Compound; Space group; System; Theory; Remark; Energy relative to the R3m ordering with 25% unlike pairs [meV per atom]
TiSiC2; R3m; R3m order with 50% unlike pairs; HSE06; doubtful: it includes the strain energy of another functional's geometry; 49.26
Cd2STe; R3m, No. 160; R3m order with 12% unlike pairs; r2SCAN; -; -1.924
Hg2SSe; R3m, No. 160; R3m order with 12% unlike pairs; r2SCAN; -; -0.198